First-principles data

elementary step MoO$_2$F$_2$* → MoOF$_2$* + O* on NH-covered Mo(110) with 10.7 preadsorbed NH per nm², slab area 1.12 × 10⁻¹⁴ cm² per cell by harmonic transition-state theory on rev-vdW-DF2 (remark: this method missed its lab check on clean surfaces' barriers; the layer rearranges into a higher form than its reference, and a lower one may exist; the barrier may be too high, as the path starts above the reactants' lowest state; the saddle has no imaginary mode on a rigid slab; the saddle is mainly another motion than the bond's breaking; may be too fast, as any rise to the separated fragments isn't counted) → base-10 logarithm of the forward reaction rate constant in s⁻¹ at 200 °C 4.4, base-10 logarithm of the forward reaction rate constant in s⁻¹ at 300 °C 5.8, base-10 logarithm of the forward reaction rate constant in s⁻¹ at 400 °C 6.8
surface reaction RuCl₂(CO)₃(ads) + Zn(ads) → RuCl(CO)₃(ads) + ZnCl(ads) on Ru(0001) bearing 15.7 preadsorbed Zn per nm², A = 1.59 nm² by harmonic transition-state theory on optB88-vdW//rev-vdW-DF2 (remark: the same calculation in rev-vdW-DF2 missed its lab check on clean surfaces' barriers; it may split as it lands; may be too fast, as any rise to the separated fragments isn't counted) → log10(k$_f$/s⁻¹) at 200 °C, per site at unit coverages 12.9, log10(k$_f$/s⁻¹) at 300 °C, per site at unit coverages 12.9, log10(k$_f$/s⁻¹) at 400 °C, per site at unit coverages 13.0
reaction Rh(Me-amd)(CO)2* → Rh(CH3NC(CH3)NCH2)(CO)2* + H* on Rh(111), Me-amd: N,N'-dimethylacetamidinate by harmonic transition-state theory on r2SCAN+rVV10//rev-vdW-DF2 (remark: the same calculation in rev-vdW-DF2 missed its lab check on barriers; a ligand is bound by another atom than usual; the slab's lower magnetic state isn't used) → base-10 logarithm of the forward reaction rate constant in s⁻¹ at 200 °C 6.7, base-10 logarithm of the forward reaction rate constant in s⁻¹ at 300 °C 8.0, base-10 logarithm of the forward reaction rate constant in s⁻¹ at 400 °C 8.9
the reaction CHCHCCO* → CHCHC* + CO* on Ir(100) by harmonic transition-state theory on optB88-vdW//rev-vdW-DF2 (remark: the same calculation in rev-vdW-DF2 missed its lab check on barriers) → base-10 logarithm of the forward reaction rate constant in s⁻¹ at 200 °C 9.0, base-10 logarithm of the forward reaction rate constant in s⁻¹ at 300 °C 9.8, base-10 logarithm of the forward reaction rate constant in s⁻¹ at 400 °C 10.3, 300 °C reverse rate constant per site at unit coverages, log10(k/s⁻¹) 2.9